Computed values

| compound | symmetry | system | functional | result |
|---|---|---|---|---|
| Al$_{3}$AsSb$_{2}$ | P3m1 | -2.4% biaxial strain in the (0001) plane | Hartree-Fock | theoretical bandgap 6.26 eV |
| ScYGe$_{2}$O$_{7}$ | C2 | -0.8% biaxial strain in the (001) plane | HSE06+BSE | index of refraction at 589 nm (excitons included) 1.938 |
| Fe$_{3}$NiCo$_{2}$ | C2/m | - | DFT-PBEsol | theoretical bandgap 0.00 eV |
| Ga$_{6}$AuLa | P4/mmm | +2% biaxial strain in the (100) plane | hybrid DFT (HSE06) | average volume per atom 20.1 Å³ per atom |